According to HSE06+D3, niobium oxydiiodide (C2/m) has a volume of 27.3 Å³/atom. At the PET-OMat-S+D3(BJ) (machine-learned potential) level, Al7As4GaP3Sb (Pm) shows a shear modulus (Hill average) of 39.34 GPa, a Young's modulus (Hill average) of 100.2 GPa, a highest zone-centre vibration of the computed cell of 435.9 cm⁻¹, an energy of mixing from Ga8P3As4Sb and Al8P3As4Sb in the Pm structure of 1.231 meV/atom, a Poisson's ratio (Hill average) of 0.274 and a Vickers hardness (empirical estimate) of 5.940 GPa.